First-principles data

Calculations on Al(CH3)2Cl* dissociation to Al(CH3)2* + Cl* on the Al/Ir termination of IrAl(110), Cl-precovered at 7.8 nm⁻² (lateral cell area: 1.02 nm²) with optB88-vdW//rev-vdW-DF2 (remark: the same calculation in rev-vdW-DF2 missed its lab check on clean surfaces' barriers; the surface itself rearranges; the layer rearranges into a higher form than its reference, and a lower one may exist; an adsorbed state may be short-lived; it may split as it lands; no saddle was found on the path; the reactant is unbound in this method, so this means little) yield a maximum energy along the proposed reaction path, relative to the adsorbed reactant of 1.12 eV.

Calculations on SiH2I* → SiH2* + I* on Si/Ti-terminated Ti5Si3(0001) with optB88-vdW//rev-vdW-DF2 (remark: the same calculation in rev-vdW-DF2 missed its lab check; the program warned about an electronic state; a lower path, on which other bonds change too, may exist; a much lower path may exist; no saddle was found on the path) yield a maximum energy along the proposed reaction path, relative to the adsorbed reactant of 1.13 eV.